Simulation summary

TaCu (P4/mmm); r2SCAN meta-GGA; density 13.70 g/cm³; mean distance to the nearest neighbour 2.748 Å; lattice constant a 2.775 Å; lattice constant c 3.848 Å; mean distance from the Cu site to its 14 nearest neighbours 2.913 Å
LuInCl₆ (C2); HSE06+D3; density 3.597 g/cm³; mean distance to the nearest neighbour 2.540 Å
Na₂GaBO₄ (I4̄); DFT (PBEsol); density 3.707 g/cm³; mean distance to the nearest neighbour 1.749 Å; lattice constant a 4.939 Å; lattice constant c 6.996 Å; mean distance from the Ga site to its 4 nearest neighbours 1.849 Å
Ca₂LaPO₆ (P2₁/c); r2SCAN meta-GGA; density 4.697 g/cm³; mean distance to the nearest neighbour 1.922 Å; lattice constant a 5.466 Å; lattice constant b 5.684 Å; lattice constant c 9.533 Å; β of the conventional cell 124.3 °
Ti₃Rh₆MnFe₂ (C2/m); DFT (PBEsol) (remark: not the ground state); density 9.613 g/cm³; mean distance to the nearest neighbour 2.609 Å; lattice constant a 8.949 Å; lattice constant b 5.514 Å; lattice constant c 6.519 Å; β of the conventional cell 95.00 °
Zn₂Gd (Fd3̄m); DFT (PBEsol) (remark: not the ground state); density 8.601 g/cm³; mean distance to the nearest neighbour 2.854 Å; lattice constant a 7.634 Å; mean distance from the Zn site to its 6 nearest neighbours 2.699 Å
Sc₂Rh₄ZnIn (R3̄m); r2SCAN meta-GGA; density 9.082 g/cm³; mean distance to the nearest neighbour 2.661 Å; lattice constant a 4.448 Å; lattice constant c 21.83 Å; mean distance from the In site to its 8 nearest neighbours 2.749 Å
Ag₂SnBi (P3m1); r2SCAN meta-GGA; density 9.214 g/cm³; mean distance to the nearest neighbour 2.861 Å; lattice constant a 4.483 Å; lattice constant c 22.51 Å; mean distance from the Ag site to its 8 nearest neighbours 2.913 Å